Within CCSD(T)//ωB97X-D3(BJ), the gas-phase dissociative electron attachment e⁻ + GaMe2(nPr) → GaMe(nPr) + CH3⁻ (remark: not checked against measurements) is found to have a minimum energy thermochemically required for the reaction at 0 K of 3.21 eV.